With B3LYP-D4/C-PCM, we obtain for the ninth transition state in the aqueous cleavage of the Si-O bond of Si(NH2)2(OH)-OSiH3 (a cluster model of silicon oxynitride) by water (helped by H3PO4) (3 further explicit waters, etchant at 1 mol/L, associative path; at this point: Si-O breaks) a Si-O distance (bond to the leaving group) of 2.554 Å and a magnitude of the imaginary frequency of 63 cm-1. With ωB97X-D3(BJ), we obtain for the transition state of the gas-phase reaction Si(CH3)3(OCH3) + B(OH)(OSiH3)2 → Si(CH3)3(OB(OSiH3)2) + CH3OH (singlet path; second reactant: a molecular model of boron's hydroxyl; surface modeled: silica) a Si-O distance (breaking bond) of 1.88 Å, a Si-O Mayer bond order (breaking bond) of 0.69, a H-O distance (breaking bond) of 1.45 Å, a H-O Mayer bond order (breaking bond) of 0.17, a Si-O distance (forming bond) of 2.08 Å and a Si-O Mayer bond order (forming bond) of 0.48. Calculations on the second intermediate in the aqueous cleavage of the Si-O bond of Si(OH)2F-OSiH3 (a cluster model of SiO2) by water (helped by F⁻) (3 further explicit waters, etchant at 1 mol/L, associative path; at this point: adduct) with B3LYP-D4/C-PCM yield a Si-O distance (bond to the leaving group) of 1.748 Å. With B3LYP-D4/C-PCM, we obtain for the second transition state in the aqueous cleavage of the Si-O bond of Si(OSi(OH)3)F2-OSi(OH)3 (a cluster model of SiO2) by water (3 further explicit waters, in pure water, associative path; at this point: H transfer) a Si-O distance (bond to the leaving group) of 1.649 Å and a magnitude of the imaginary frequency of 517 cm-1. With B3LYP-D4/C-PCM, we obtain for the second transition state in the aqueous cleavage of the Si-O bond of Si(OH)3-OAl(OH)2(H2O) (a cluster model of a silicate of Al) by H3PO4 (3 further explicit waters, etchant at 1 mol/L, associative path; at this point: H transfer) a Si-O distance (bond to the leaving group) of 1.684 Å and a magnitude of the imaginary frequency of 582 cm-1. Calculations on the second transition state in the aqueous cleavage of the Si-O bond of SiH2(OH)-OSiH3 (a cluster model of hydrogen silsesquioxane) by water (helped by H3PO4) (3 further explicit waters, etchant at 1 mol/L, associative path; at this point: Si-O breaks and 4 H transfers) with B3LYP-D4/C-PCM yield a Si-O distance (bond to the leaving group) of 1.888 Å and a magnitude of the imaginary frequency of 583 cm-1. Calculations on the third transition state in the aqueous cleavage of the Si-O bond of Si(OH)F2-OSiH3 (a cluster model of SiO2) by F⁻ (6 further explicit waters, etchant at 1 mol/L, associative path; at this point: H transfer) with B3LYP-D4/C-PCM yield a Si-O distance (bond to the leaving group) of 1.769 Å and a magnitude of the imaginary frequency of 82 cm-1. Calculations on the intermediate in the aqueous cleavage of the Si-O bond of Si(OH)3-OCH3 (a cluster model of deposited SiO2) by F⁻ (3 further explicit waters, etchant at 1 mol/L, associative path; at this point: adduct) with B3LYP-D4/C-PCM yield a Si-O distance (bond to the leaving group) of 1.735 Å, a Si-F distance (new bond) of 1.772 Å and an angle between the new bond and the bond to the leaving group of 177 degrees.